Computed values

At the r2SCAN+U level, orthorhombic Ni3La4O10 (Cmce) shows a n(O 2p) per atom summed over filled states of 4.9 and an O 2p-band center vs. EF (occupied states) of -3.04 eV.
According to r2SCAN+rVV10, the cesium thallium arsenide Cs3TlAs2 (Ibam) has an occupied As 4s band center relative to the valence band maximum of -9.30 eV, a n(As 4p) per atom summed over filled states of 4.2 and an occupied As 4p band center relative to the valence band maximum of -0.91 eV.